rhombohedral PbIn2SnO6 (space group R-3) | SevenNet-0 (machine-learned potential) | formation enthalpy: -1.50 eV per atom